compound	space group	system	theory	remark	result	expt.
O4SiSn	No. 31	(100) surface, 5.9 Å thick layer	HSE06@PBE	-	calculated bandgap energy 3.09 eV	-
6H-PbI2	P3m1	sheet, 2 layers	PBE+D3(BJ)	-	average nearest-neighbor distance 3.242 Å; vertical distance between the top and bottom atoms 10.81 Å; average layer-to-layer distance 7.008 Å	-
CdMoO6Te	No. 113	-	HSE06@PBE	-	calculated bandgap energy 4.64 eV	band gap = 3.59 eV (tetragonal)
Cu2O (cuprous oxide)	No. 134	neutral V_{Cu}, 24-atom simulation cell, +0.8% equibiaxial strain parallel to (001)	DFT-PBEsol	-	mean radial displacement of the defect's first coordination shell (positive outward) -0.147 Å; maximum host-atom displacement 0.148 Å	-
HfZr2TiN4	P2/m	Mo substituting for Zr (site 2 of 2), 1 in 8	DFT-r2SCAN	-	D(E) averaged from about 0.4 eV below to about 0.4 eV above EF 0.345 states/eV per atom	-
FeN (iron mononitride)	-	(110) thin film, about 9 Å thick, with manganese in place of the outermost iron	DFT-r2SCAN	-	D(E) averaged from about 0.2 eV below to about 0.2 eV above EF 0.470 states/eV per atom	-
CoPt2Cu	Pmmm	(110) surface, 8.6 Å film	DFT-PBEsol	doubtful	spin polarization around the Fermi energy -50.82 %	-
CoNiGeSi	P21/m	-	DFT-PBEsol	-	shortest interatomic contact 2.233 Å	-
rutile vanadium dioxide	No. 136	(001) surface, 4.3 Å thick layer	DFT-PBEsol	-	D(E) averaged from about 0.2 eV below to about 0.2 eV above EF 0.394 states/eV per atom; spin polarization around the Fermi energy 97.70 %; largest local magnetic moment (spin contribution) 0.815 Bohr magnetons	-
HfO8Si2Sn	No. 119	neutral V_{O} (3-fold site), 36-atom supercell, elemental reference states	SevenNet-0+D3(BJ) (machine-learned potential)	-	energy of formation 5.63 eV	-
AgAl3	C2/m	(001) surface, 9.6 Å film	DFT-PBEsol	-	specific surface energy 1.04 J/m^2	-
Al2GaInP4	No. 8	(010) surface, 7.9 Å thick layer	PET-OMat-S (machine-learned potential)	-	specific surface energy 0.75 J/m^2	-